La2SnS5 (Pbam), (010) surface by r²SCAN => E_vac − E_VBM 5.92 eV
barium digermanate(001) (Cmce) by r²SCAN => E_vac − E_VBM 5.02 eV
majindeite (Mg₂Mo₃O₈), (112̄0) surface by r²SCAN => E_vac − E_VBM 5.83 eV
Ca2(O2)F2 (C2/m), (001) surface by r²SCAN+rVV10 => E_vac − E_VBM 5.52 eV
Rb3ReO5 (P21/c), (101) surface by r²SCAN => E_vac − E_VBM 4.12 eV
β-NaFeO2-type magnesium tin nitride(120) by r²SCAN => E_vac − E_VBM 4.67 eV
TiPoO₄(011) (C2/c) by r²SCAN => E_vac − E_VBM 6.15 eV
Re4AsS8Br2 (P-1), (001) surface by r²SCAN+rVV10 => E_vac − E_VBM 6.06 eV
Mg₂VO₃(110) (I4/mmm) by r²SCAN => E_vac − E_VBM 1.56 eV
Bi₃S₄Br(100) (C2/m) by r²SCAN => E_vac − E_VBM 5.96 eV
Bi3NbO7 (P-1), (110) surface by r²SCAN => E_vac − E_VBM 4.90 eV
Rb3Ge2Br7 (P21/c), (100) surface by r²SCAN+rVV10 => E_vac − E_VBM 5.25 eV
Ag₂MgGeS₄(001) (I4̄2m) by r²SCAN => E_vac − E_VBM 5.35 eV
Na₆LiSc₁₄As₇S₁₄(31̄2̄2) (P3̄) by r²SCAN+rVV10 => E_vac − E_VBM 4.48 eV
CsFeAl₂F₉(010) (C2/c) by r²SCAN => E_vac − E_VBM 3.57 eV
zinc diarsenide(100) (P2₁/c) by r²SCAN => E_vac − E_VBM 4.55 eV
Sr₂CdIrO₆(011) (P2₁/c) by r²SCAN => E_vac − E_VBM 4.23 eV
ZnIn₂HfN₄(110) (Pmn2₁) by r²SCAN+rVV10 => E_vac − E_VBM 5.63 eV
Sc₂Pt₂SnTe(101) (I4̄2d) by r²SCAN => E_vac − E_VBM 3.84 eV
MgZn₅Be₄S₁₀(010) (Cm) by r²SCAN => E_vac − E_VBM 6.43 eV
TeSe2 (C2), (100) surface by r²SCAN+rVV10 => E_vac − E_VBM 5.29 eV
NaMg2AlSe4 (Pmn21), (110) surface by r²SCAN => E_vac − E_VBM 5.66 eV
zirconium triselenide(001) (P2₁/m) by r²SCAN+rVV10 => E_vac − E_VBM 5.63 eV
CoAsTe (P213), (100) surface, no spin by r²SCAN+rVV10 => E_vac − E_VBM 4.93 eV